Q: What does BEEF-vdW give for the (110) surface of Hf2NbGa (P4/mmm) (7.3 Å film)?
A: The work function is 4.54 eV.

Task: estimate the r²SCAN+rVV10 result for WMn2 (Fd-3m).
Answer: density of states within about 0.4 eV of the Fermi level 1.182 states/eV per atom

Q: What does GGA-PBEsol give for a two-dimensional structure of PtTa2S2Se4?
A: The density of states within about 0.4 eV of the Fermi level is 0.168 states/eV per atom.

Q: What does HSE06+D3 give for a two-dimensional structure of 4H-silver iodide (4 layers)?
A: The ionization potential is 6.36 eV.

Task: estimate the r²SCAN result for a neutral selenium-site vacancy (next to 1 Fe and 2 V) in V3FeGaSe8 (R3m) (26-atom cell) (remark: doubtful: the cells may differ in a second way, such as a distortion that only some of them made, so their differences needn't come from the stated change).
Answer: density of states within about 0.4 eV of the Fermi level 0.300 states/eV per atom, spin polarisation near the Fermi level 19.94 %, net spin moment of the cell 14.19 μB and largest spin moment on one atom 2.828 μB

Task: estimate the HSE result for ordered AgGa0.5Al0.5Te2 (Fmm2).
Answer: calculated band gap 0.94 eV

Q: What does SCAN give for rubidium at the radium position in Ra2ZrSnO6 (Fm-3m) (1 in 8) (remark: doubtful)?
A: The net spin moment of the cell is 1 μB.

Q: What does r²SCAN give for a (110)-oriented surface of Pt4AuCu (P4/mmm) (7.8 Å film)?
A: The surface energy is 1.83 J/m².

Q: What does r²SCAN give for Sc3PdPt2Sn3 (P-62m)?
A: The density is 9.348 g/cm³, the mean distance to the nearest neighbour is 2.793 Å, the lattice constant a is 7.443 Å, the lattice constant c is 3.657 Å, the mean distance from Pt to its 9 nearest neighbours is 2.864 Å and the mean distance from Pd to its 9 nearest neighbours is 2.798 Å.

Task: estimate the SevenNet-l3i5 (machine-learned potential) result for a (11-20)-oriented surface of MoAlN2 (P3m1) (7.5 Å film).
Answer: surface energy 1.25 J/m²

Q: What does r²SCAN give for a (001)-oriented surface of LaPtGe2 (Cmcm) (8.8 Å film)?
A: The surface energy is 1.00 J/m².

Task: estimate the HSE result for Pd substituting for In in Ti2InN (P63/mmc) (1 in 8).
Answer: substitution energy -0.87 eV

Q: What does GGA-PBEsol give for a neutral selenium-site vacancy (site 2 of 2) in Y8C3Se4O (R-3m) (32-atom cell, from the pure elements)?
A: The formation energy is 4.05 eV.

Task: estimate the HSE result for bismuth at the zirconium position in a sheet of HfZrSnSe6 (1 in 4).
Answer: calculated widest gap near the Fermi level 0.796 eV and calculated gap between filled and empty levels 0.000 eV

Task: estimate the HSE result for a (100)-oriented surface of TiTa2Si2 (P4/mbm) (6.6 Å film).
Answer: calculated band gap 0.00 eV

Q: What does PBEsol+D3 give for a two-dimensional structure of CuSe2Cl (P2_1/c) (5 layers)?
A: The electron affinity is 4.92 eV.